Simulation summary

SiO2/Al0.25Ga0.75N (polar faces), N atom (bonded to 1 Al at 1.88 Å and 3 Ga at 1.92 to 1.95 Å; 3.4 Å from the defect's centre; 3.9 Å into the Al0.25Ga0.75N from the interface at the metal face (0001) of Al0.25Ga0.75N) at a Ga dangling bond (backed by three N) with Si in place of the Ga (charge 0; 0.5 Å into the Al0.25Ga0.75N from the interface at the metal face (0001) of Al0.25Ga0.75N) in a stack by r²SCAN ΔSCF on HSE06 geometries (remark: atoms' shifts narrowly missed their lab check; one small model of the interface) → ΔBE(N 1s) vs. the interior average of defect-free Al0.25Ga0.75N -0.09 eV
monoclinic (P21/c) ZrO2 with Sc on 6.25% of the cation sites and W on 3.12% of the cation sites, stress-free, one quasi-random Zr29Sc2WO64 cell by r²SCAN+rVV10 → CN_eff(O) 3.4, mean bond length around O 2.132 Å
a shorted capacitor of monoclinic (P21/c) ZrO2 (001) between N-ended TiN(111) electrodes, 8 cation planes thick, clamped to the polar phase's lattice, twofold axis a along the polar phase's long axis, rock-salt TiN strained to fit the film, abrupt single-domain model, at the wider of its two interfaces by r²SCAN+rVV10 (remark: not checked against measurements; the film didn't stay uniform, so its phase and any polarization are only the starting ones; an electrode reconstructed; the film reconstructed here) → N_contacts/A for Zr(film)–Ti(electrode) 16.3 per nm², smallest interatomic separation between film-side Zr and electrode-side Ti 2.99 Å, average Zr–Ti contact length (Zr in the film, Ti in the electrode) 3.51 Å
gas-phase dissociative ionization e⁻ + GeMe2(OMe)2 → GeMe2(OMe) + OCH3⁺ (rearranged) + 2 e⁻ by CCSD(T)//ωB97X-D3(BJ) (remark: not checked against measurements) → thermochemical onset at 0 K 11.34 eV
reaction NO* → N* + O* on Si-terminated HfSi(210) (axes b < c < a) by rev-vdW-DF2 (remark: this method missed its lab check) → E_TS − E_IS, with the adsorbed reactant as initial state 0.50 eV
β-Si3N4 (space group P63/m), Sc on Si's site, charge 0, spin 1/2, about Cs symmetry, nucleus: Sc with 4 N at 1.97 to 2.06 Å, part of the defect, 2.06 Å from the atom with the most spin by DD-PBE0 on HSE06 geometries (remark: transition-metal guests' couplings missed their lab check) → Fermi contact hyperfine coupling of ⁴⁵Sc -19.0 MHz, b(⁴⁵Sc) (where A_∥ = a + 2b) 2.64 MHz
the reaction TiCpCl3* → Ti(cyclo[CCHCHCHCH])Cl3* + H* on Si-terminated C54-TiSi2(111) precovered with 5.1 I per nm², 1.36 nm² cell by RPBE//rev-vdW-DF2 (remark: the barrier may be too high, as the path starts above the reactants' lowest state; the surface itself rearranges; the layer rearranges into a higher form than its reference, and a lower one may exist) → E_TS − E(gas-phase reactant) 3.15 eV, ΔE_a,app (covered − clean), with gas-phase reference states 1.42 eV
Y-doped layered hexagonal Al0.67Sc0.33N (16.7% of cation sites, layers held flat), clamped to the wurtzite phase's (0001) plane at -1% biaxial strain, one quasi-random Al24Sc16Y8N48 cell by DFT (LDA) (remark: not checked against measurements) → a-axis lattice parameter 3.358 Å, c-axis lattice constant 4.545 Å